DFT results

Cd substituting for In in InGa3N4 (R3m) (1 in 4) was studied in PET-OMat-S (machine-learned potential), where its substitutional energy equals 1.73 eV.

Within r2SCAN+SOC, scandium-site yttrium in BIr6Sc2 (#225) (on 1 of 8 sublattice sites) is found to have a substitutional energy of 0.63 eV.

Platinum-site beryllium in Pt2W (#71) (on 1 of 18 sublattice sites) was studied in PBEsol, where its substitutional energy equals 1.05 eV.

Within BEEF-vdW, antimony-site arsenic in Ga4P3Sb (#38) (on 1 of 4 sublattice sites) is found to have a substitutional energy of -0.86 eV.